Simulation summary

crystal & space group & theory & magnetic moment per atom [μB/atom] \\
\hline
Nb5Rh & P63/mmc & DFT (PBE) & 0.00 \\
ordered Al2Te0.5S2.5 & Imm2 & HSEsol & 0.00 \\
Y3Zn3N5 & R3m & DFT (r2SCAN) & 0.00 \\
Li5V2Si2O10 & Pmm2 & r2SCAN+U & 0.00 \\
CsNa4AuSn4 & I-4 & DFT (r2SCAN) & 0.00 \\
Sc2Mn3Rh & R-3m & DFT (r2SCAN) & 0.38 \\
RbMn2SbO & I4mm & DFT (r2SCAN) & 0.00 \\
Cd2SnO4 (cadmium stannate) & Pbam & DFT (r2SCAN) & 0.00 \\
MgSn2Cl6 & R3 & r2SCAN+rVV10 & 0.00 \\
Fe4F13 & P4/mmm & r2SCAN+U & 0.00 \\
Ta3BeB5 & P-62m & DFT (r2SCAN) & 0.00 \\
CsAuTe & P63/mmc & r2SCAN+rVV10 & 0.00 \\
La4Pt3Ge2Te2 & Imm2 & DFT (PBE) & 0.00 \\
CaFe2O4 (calcium ferrite) & P21 & r2SCAN+U & 0.00 \\
Ba2Sr2Nb2O9 & P63/m & r2SCANh & 0.00 \\
BaCrSe3 & P63/mmc & DFT (r2SCAN) & 0.00 \\